Computed values

orthorhombic cesium tetraiodoferrate(III) (Ccce, #68) was studied in r2SCAN+U+rVV10, where its cesium electric field gradient (Vzz) equals 4.07 ×10²¹ V/m², its quadrupole asymmetry parameter for cesium equals 0.47, its unsigned quadrupole coupling constant (QCC) of Cs equals 0.338 MHz, its highest Cs NQR frequency equals 0.071 MHz, its iron electric field gradient (Vzz) equals -1.28 ×10²¹ V/m² and its quadrupole asymmetry parameter for iron equals 0.99.
Na5EuTaAs4 (Cc) was studied in r2SCAN+rVV10, where its europium electric field gradient (Vzz) equals -9.15 ×10²¹ V/m², its quadrupole asymmetry parameter for europium equals 0.32, its unsigned quadrupole coupling constant (QCC) of Eu equals 200 MHz, its highest Eu NQR frequency equals 58.8 MHz, its tantalum electric field gradient (Vzz) equals -7.04 ×10²¹ V/m² and its quadrupole asymmetry parameter for tantalum equals 0.20.
Within r²SCAN, tetragonal Ra₃SiO₅ (I4/mcm, #140) is found to have a silicon electric field gradient (Vzz) of -0.70 ×10²¹ V/m² and a quadrupole asymmetry parameter for silicon of 0.00.
triclinic Cu₂Ti₃W(PO₄)₆ (P1, #1) was studied in r2SCAN+U, where its tungsten electric field gradient (Vzz) equals -19.0 ×10²¹ V/m² and its quadrupole asymmetry parameter for tungsten equals 0.65.